Calculations on the (001) facet of Al3V2 (space group P4132) (10.0 Å thick) with WC (remark: doubtful: it includes the strain energy of another functional's geometry) yield a surface energy of 1.89 J/m². Calculations on the (11-20) facet of Mo3Ti2 (space group R-3m) (6.6 Å thick) with DFT-PBEsol yield a surface energy of 2.67 J/m². With mBEEF, we obtain for the (11-20) facet of TlKCl2 (space group R3m) (8.7 Å thick) (remark: doubtful: it includes the strain energy of another functional's geometry) a surface energy of 0.21 J/m². With SevenNet-0 (machine-learned potential), we obtain for the (10-10) surface of Pt2NiAl4 (space group R-3m) (6.0 Å film) a surface energy of 1.32 J/m².